{"compound": "AgMnO₂", "space_group": "C2/m, #12", "method": "r²SCAN", "remark": "not the ground state", "shortest center-to-vertex distance in the O coordination polyhedron [angstrom]": 1.931, "maximum distance from O to its first-shell neighbors [angstrom]": 2.261}
{"compound": "tin sesquioxide", "space_group": "C2/m, #12", "method": "r²SCAN+D3(BJ)", "shortest center-to-vertex distance in the O coordination polyhedron [angstrom]": 2.038, "maximum distance from O to its first-shell neighbors [angstrom]": 2.123}
{"compound": "monoclinic zinc tungstate", "method": "HSE06", "shortest center-to-vertex distance in the O coordination polyhedron [angstrom]": 1.779, "maximum distance from O to its first-shell neighbors [angstrom]": 2.136}
{"compound": "BaHfAs2O8", "space_group": "C2/m", "method": "r²SCAN", "remark": "doubtful: two programs disagree under PBEsol", "shortest center-to-vertex distance in the O coordination polyhedron [angstrom]": 1.657}
{"compound": "HgO2", "space_group": "Pa-3", "method": "r²SCAN", "remark": "doubtful", "shortest center-to-vertex distance in the O coordination polyhedron [angstrom]": 1.460, "maximum distance from O to its first-shell neighbors [angstrom]": 1.460}
{"compound": "monoclinic aluminium niobate", "system": "-1.5% uniaxial deformation along [010]", "method": "r²SCAN", "remark": "doubtful: two programs disagree under PBEsol", "shortest center-to-vertex distance in the O coordination polyhedron [angstrom]": 1.793}
{"compound": "wolframite indium niobate", "method": "HSE06", "shortest center-to-vertex distance in the O coordination polyhedron [angstrom]": 1.873, "maximum distance from O to its first-shell neighbors [angstrom]": 2.145}
{"compound": "BaTa2As2O11", "space_group": "R-3m", "system": "-1.2% biaxial strain in the (11-20) plane", "method": "r²SCAN", "remark": "doubtful: two programs disagree under PBEsol", "shortest center-to-vertex distance in the O coordination polyhedron [angstrom]": 1.650}
{"compound": "GeSe2O6", "space_group": "P21/c", "method": "r²SCAN", "shortest center-to-vertex distance in the O coordination polyhedron [angstrom]": 1.710, "maximum distance from O to its first-shell neighbors [angstrom]": 1.899}
{"compound": "C-type lutetium pyrosilicate", "method": "r²SCAN", "shortest center-to-vertex distance in the O coordination polyhedron [angstrom]": 1.622, "maximum distance from O to its first-shell neighbors [angstrom]": 1.633}
{"compound": "ordered KTa₀.₅Nb₀.₅O₃", "space_group": "Imm2, #44", "system": "-1% (010) biaxial strain", "method": "r²SCAN", "remark": "doubtful: two programs disagree under PBEsol", "shortest center-to-vertex distance in the O coordination polyhedron [angstrom]": 1.985, "maximum distance from O to its first-shell neighbors [angstrom]": 2.002}
{"compound": "SrW₂O₆", "space_group": "C2/m, #12", "method": "HSE06", "shortest center-to-vertex distance in the O coordination polyhedron [angstrom]": 1.869, "maximum distance from O to its first-shell neighbors [angstrom]": 2.112}
{"compound": "BiGaO₃", "space_group": "Cm, #8", "method": "r²SCAN", "shortest center-to-vertex distance in the O coordination polyhedron [angstrom]": 1.825, "maximum distance from O to its first-shell neighbors [angstrom]": 1.985}
{"compound": "MgHgO2", "space_group": "R-3m", "method": "r²SCAN", "remark": "doubtful: two programs disagree under PBEsol", "shortest center-to-vertex distance in the O coordination polyhedron [angstrom]": 1.996}
{"compound": "Ba2CaO3", "space_group": "C2/c", "method": "r²SCAN", "shortest center-to-vertex distance in the O coordination polyhedron [angstrom]": 2.183, "maximum distance from O to its first-shell neighbors [angstrom]": 2.249}